Calculated properties

PBE+D3(BJ) run on HfPtSe3Te (P3m1), Y substituting for Hf, 1 in 4 finished: density of states within about 0.4 eV of the Fermi level = 0.168 states/eV per atom
GGA-PBEsol run on InLiTe2 (P4/mmm) (remark: doubtful) finished: density of states within about 0.4 eV of the Fermi level = 0.467 states/eV per atom
GGA-PBE run on B2Ta (Cmmm) finished: density of states within about 0.4 eV of the Fermi level = 0.331 states/eV per atom, Drude plasma energy (mean over directions) = 8.992 eV, resistivity times mean free path, ρλ (mean over directions) = 5.923 10⁻¹⁶ Ω m²
GGA-PBE run on CrFeNi4S8 (F-43m) finished: density of states within about 0.4 eV of the Fermi level = 0.624 states/eV per atom, energy of mixing from FeNi2S4 and CrNi2S4 in the Fd-3m structure = 5.240 meV/atom
GGA-PBEsol run on ThGeSe (I4/mmm), Cl substituting for Se, 25% Cl finished: density of states within about 0.4 eV of the Fermi level = 0.311 states/eV per atom
r²SCAN run on Al10NbW (P312), substitutional zirconium impurity at the niobium site (Zr_Nb), site fraction 1/4 (remark: doubtful) finished: density of states within about 0.4 eV of the Fermi level = 0.314 states/eV per atom
AM05+U run on HoN (Fm-3m) (remark: not the ground state) finished: density of states within about 0.4 eV of the Fermi level = 0.040 states/eV per atom, spin polarisation near the Fermi level = 48.39 %, largest spin moment on one atom = 3.955 μB; vs experiment: ordered moment 8.9 μB (rock salt, for Ho)
r²SCAN run on ordered TiSi0.75Ge0.25 (Fmmm), substitutional scandium impurity at the titanium site (Sc_Ti) (site 2 of 2), site fraction 1/16 finished: density of states within about 0.4 eV of the Fermi level = 0.563 states/eV per atom
GGA-PBE run on A15 GaNb3 finished: density of states within about 0.4 eV of the Fermi level = 1.280 states/eV per atom
GGA-PBE run on WC-type NNb (P-6m2), substitutional sulfur impurity at the nitrogen site (S_N), 12.5% S substitution finished: density of states within about 0.4 eV of the Fermi level = 0.168 states/eV per atom
rSCAN run on CGe2Si2Sn (Cm), substitutional bismuth impurity at the tin site (Bi_Sn) (next to 2 C), 25% Bi substitution finished: density of states within about 0.4 eV of the Fermi level = 0.183 states/eV per atom
r²SCAN+rVV10 run on Al5Zn2 (C2/m), substitutional gallium impurity at the zinc site (Ga_Zn), site fraction 1/10 (remark: doubtful) finished: density of states within about 0.4 eV of the Fermi level = 0.334 states/eV per atom
r²SCAN run on C2TaV (P4/mmm), substitutional tungsten impurity at the vanadium site (W_V), 12.5% W substitution finished: density of states within about 0.4 eV of the Fermi level = 0.466 states/eV per atom
GGA-PBE run on As2Ga5N3 (Cm) finished: density of states within about 0.4 eV of the Fermi level = 0.104 states/eV per atom
GGA-PBEsol run on N2TaW (Pmm2), substitutional fluorine impurity at the nitrogen site (F_N) (next to 4 Ta and 2 W), 6.25% F substitution finished: density of states within about 0.4 eV of the Fermi level = 0.396 states/eV per atom
LDA run on C7Ge5 (Cm) finished: density of states within about 0.4 eV of the Fermi level = 0.179 states/eV per atom
LDA run on ordered W0.5Mo0.5N (P3m1) finished: density of states within about 0.4 eV of the Fermi level = 0.414 states/eV per atom
GGA-PBEsol run on W2GeSi3 (P2/m) finished: density of states within about 0.4 eV of the Fermi level = 0.162 states/eV per atom
optB88-vdW run on HfNbS4 (P-3m1) finished: density of states within about 0.4 eV of the Fermi level = 0.339 states/eV per atom
rev-vdW-DF2 run on ordered Hf0.5Zr0.5SeTe (P2/m) finished: density of states within about 0.4 eV of the Fermi level = 0.222 states/eV per atom
LDA run on TaMoSe4 (P-6m2) finished: density of states within about 0.4 eV of the Fermi level = 0.371 states/eV per atom
LDA run on SnZr3 (Fm-3m) finished: density of states within about 0.4 eV of the Fermi level = 1.178 states/eV per atom
AM05 run on Cd2AuAg (Fm-3m), Zn substituting for Au, 12.5% Zn finished: density of states within about 0.4 eV of the Fermi level = 0.241 states/eV per atom
AM05 run on WTiN2 (P-3m1), neutral W vacancy, 36-atom cell finished: density of states within about 0.4 eV of the Fermi level = 0.365 states/eV per atom
RPBE run on C2NbSi (P6_3mc) finished: density of states within about 0.4 eV of the Fermi level = 0.398 states/eV per atom
GGA-PBE run on Fe2TeO6 (P42/mnm), neutral O vacancy (site 1 of 2), 36-atom cell (remark: not the ground state) finished: density of states within about 0.4 eV of the Fermi level = 0.492 states/eV per atom, spin polarisation near the Fermi level = -43.27 %, net spin moment of the cell = 29.75 μB, largest spin moment on one atom = 3.416 μB
GGA-PBEsol run on Co2Sb (P4/nmm), neutral antimony vacancy defect (Vac_Sb), 24-atom host supercell finished: density of states within about 0.4 eV of the Fermi level = 1.389 states/eV per atom, spin polarisation near the Fermi level = -52.56 %, largest spin moment on one atom = 1.328 μB
GGA-PBE run on PdSe2 (Pa-3), neutral selenium on the palladium site (Se_Pd), 24-atom host supercell finished: density of states within about 0.4 eV of the Fermi level = 0.543 states/eV per atom
r²SCAN run on CGe2Si (Pmm2), substitutional phosphorus impurity at the carbon site (P_C), 25% P substitution (remark: doubtful: the cells may differ in a second way, such as a distortion that only some of them made, so their differences needn't come from the stated change) finished: density of states within about 0.4 eV of the Fermi level = 0.181 states/eV per atom
r²SCAN+D3(BJ) run on Mo2ReSe8W (Imm2) finished: density of states within about 0.4 eV of the Fermi level = 0.211 states/eV per atom
TPSS run on Heusler Co2GeMn, substitutional vanadium impurity at the manganese site, 25% V substitution finished: density of states within about 0.4 eV of the Fermi level = 0.389 states/eV per atom, spin polarisation near the Fermi level = 78.07 %, net spin moment of the cell = 18 μB, largest spin moment on one atom = 3.147 μB
GGA-PBE run on Ru2CoCuAl8 (P4/mmm), neutral Cu-on-Al antisite, 24-atom cell finished: density of states within about 0.4 eV of the Fermi level = 0.388 states/eV per atom